Computed values

DFT-r2SCAN gives ordered Sn0.5Ge0.5 [P63/mmc] (remark: doubtful) a mean Fermi speed of 10.13 10⁵ m/s. DFT-PBEsol gives ordered W0.25Mo0.75N [P2/m] a D(E) averaged from about 0.2 eV below to about 0.2 eV above EF of 0.441 states/eV per atom. DFT-PBE gives NaTmO2 (sodium thulium oxide) [I41/amd] (under biaxial strain of -3% in the (001) plane) an average volume per atom of 13 Å3/atom. r2SCAN+D3(BJ) gives AlZn [P-6m2] (remark: doubtful) a mean Fermi speed of 15.30 10⁵ m/s. DFT-PBEsol gives NaAg4Sb2 (sodium silver antimonide) [R-3m] an a-axis length of 4.637 angstrom, a length of lattice vector c of 24.68 angstrom, a density ρ of 7.566 g/cc, a mean nearest-neighbour distance of 2.856 angstrom, a min. Ag–1NN distance of 2.768 angstrom and a largest Ag–ligand distance in the first coordination shell of 3.491 angstrom. DFT-PBEsol predicts that In3Al2GaP3As3 [Cm] (-3% strain along the [001] axis, no transverse cell relaxation) has a mean nearest-neighbour distance of 2.401 angstrom, a min. In–1NN distance of 2.500 angstrom and a largest In–ligand distance in the first coordination shell of 2.592 angstrom. DFT-PBEsol predicts that Li2BaTa2O7 (lithium barium tantalum oxide) [I4/mmm] has a me* of 0.42 m_0. PET-OMat-S+D3(BJ) (machine-learned potential) gives K2CuCl4 (potassium copper chloride) [P4/mmm] (remark: not the ground state) a C44 of 8.27 GPa, a Poisson's ratio (Hill) of 0.252, a polycrystalline P-wave velocity of 3.356 km s⁻¹, an isotropic aggregate VS of 1.933 km s⁻¹ and a Debye characteristic temperature from elastic data of 209.5 K.